Simulation summary

Crystal & Symmetry & System & Theory & Remark & Result & measured \\
\hline
Sc2GaAlN4 & P3m1 & -0.8% biaxial strain in the (0001) plane & PBEsol & - & out-of-plane strain normal to (0001) 0.830 % & - \\
orthorhombic In₅AlSb₂As₄ & Pmm2 & - & SevenNet-l3i5 (machine-learned potential) & - & lowest Γ-point phonon frequency excluding acoustic modes (imaginary reported as negative) 33.83 cm^-1 & - \\
rhombohedral Ga₅P₄As & R3m & - & PET-MAD-S 1.6+D3(BJ) (machine-learned potential) & - & single-crystal elastic constant C44 42.82 GPa & - \\
trigonal vanadium platinum sulfide VPtS₄ & P3̄m1 & - & rev-vdW-DF2 & - & V/N 18.1 Å^3/atom & - \\
orthorhombic tungsten molybdenum telluride WMo₃Te₈ & Pmm2 & (010) in-plane biaxial strain of +0.8% & rev-vdW-DF2 & - & hole eff. mass (directional harmonic avg.) 1.401 m_0; strain energy 1.421 meV atom⁻¹; direction-averaged in-plane stress σ_ip (positive for tension) 1.173 GPa & - \\
rhombohedral hafnium niobium oxide HfNbO₄ & R3̄m & - & SevenNet-l3i5 (machine-learned potential) & - & single-crystal elastic constant C44 94.83 GPa; polycrystalline Poisson's ratio ν (Hill average) 0.374; longitudinal sound speed in the polycrystalline material 6.341 km s⁻¹; shear sound speed (polycrystalline) 2.844 km s⁻¹; θ_D from the mean sound velocity 432.5 K & - \\
monoclinic In₇AlN₇As & Pm & - & PET-OMat-S (machine-learned potential) & - & formation energy per atom -0.02 eV/atom & - \\
trigonal barium zirconium titanium selenide Ba₂ZrTiSe₆ & P3̄m1 & P = 3 GPa & PBEsol & - & density of electronic states g(E) within roughly 0.2 eV on either side of the Fermi level 0.323 states/eV per atom & - \\
Ti₂VS₄Se₂ & - & ultrathin sheet, using the Hf₂VS₄Se₂ cell parameters & LDA & - & density of electronic states g(E) within roughly 0.2 eV on either side of the Fermi level 0.539 states/eV per atom; spin polarization ratio near the Fermi energy 88.92 %; highest spin magnetic moment among all atomic sites 0.979 μ_B & - \\
In4AsN3 & P-43m & +2.25% uniaxial strain along [111] & PET-MAD-S 1.6 (machine-learned potential) & - & strain energy 4.239 meV atom⁻¹; applied uniaxial stress (σ > 0 for tension) 3.308 GPa & - \\
trigonal lithium copper silicide LiCu₃Si₂ & P3̄m1 & - & PBE & - & V/N 14.7 Å^3/atom & - \\
rhombohedral indium gallium arsenide In₄Ga₃As₇ & R3m & R3m ordered phase, 29% dissimilar pairs & r2SCAN & doubtful: it includes the strain energy of another functional's geometry & formation energy per atom -0.38 eV/atom & - \\
HfTiO4 & Pc & +1% uniaxial strain along [100] & PBE & - & maximum first-shell bond length around oxygen 2.183 Å; average lateral strain -0.297 % & - \\
orthorhombic Ta₂GeC & Immm & - & PET-OMAD-S (machine-learned potential) & - & formation energy per atom -0.17 eV/atom & - \\
tetragonal hafnium tungsten nitride HfWN₂ & P4/mmm & - & AM05 & - & V/N 10.5 Å^3/atom & - \\
cubic perovskite CaMoO₃ & - & - & PBEsol+U & without LO-TO splitting & highest-frequency Γ mode without LO–TO splitting 702 cm^-1 & - \\
monoclinic indium yttrium aluminum nitride InYAl₂N₄ & Cm & - & vdW-DF2 & - & electron effective mass 0.21 m_0 & - \\
IrCo3GeSi3 & R3 & +1% uniaxial strain along [11-20] & SevenNet-0 (machine-learned potential) & - & strain energy 0.560 meV atom⁻¹; applied uniaxial stress (σ > 0 for tension) 1.455 GPa & - \\
monoclinic La₅N₄P & C2/m & - & PET-MAD-S 1.6 (machine-learned potential) & - & compression modulus 95 GPa & - \\
tetragonal tantalum vanadium selenide TaVSe₅ & I4mm & - & PBEsol & doubtful & highest spin magnetic moment among all atomic sites 0.162 μ_B & - \\
Co3Cu3Sb2 & P-4m2 & - & PBEsol & - & V/N 13.0 Å^3/atom & - \\
HfSiO4 & I41/amd & - & PBE & - & unit-cell edge length a 6.646 Å; c-axis lattice parameter 6.014 Å; crystallographic density D_x 6.766 g/cm^3; average nearest-neighbor distance ⟨d_NN⟩ 1.722 Å; shortest Si–neighbor distance in the first coordination shell 1.638 Å; maximum first-shell bond length around silicon 1.638 Å & a = 6.572, c = 5.963 Å (hafnon (zircon type), synthetic), density = 7 g/cm³ (hafnon, zircon type) \\
K2NaWF6 & Fm-3m & - & PBE & - & formation energy per atom -2.35 eV/atom & - \\
SnOSe & P213 & - & PBEsol & - & calculated band gap 0.00 eV & - \\